First-principles data

According to r²SCAN+rVV10, a wurtzite-derived Mg₂PN₃(010) slab has a surface energy of 1.81 J m⁻².
According to r2SCAN, the (10-10) surface of NaPrPb [P63/mmc] has a surface energy of 0.65 J m⁻².
At the r2SCAN level, the (113) surface of YCuSb2 [P4/nmm] shows a surface energy of 0.80 J m⁻².
According to r2SCAN, an orthorhombic W₂C(102) slab has a surface energy of 2.72 J m⁻².